First-principles data

otherwise H-covered Si(110), reaction Ge2H6(g) → Ge2H5* + H* (dissociative adsorption) at two bonded surface atoms (bare Si and bare Si), 1.25 nm² cell; r2SCAN+rVV10 (remark: not checked against measurements); adsorption energy prior to reaction, negative for binding -0.54 eV; energy of reaction from isolated reactants to product, at the best site identified -2.65 eV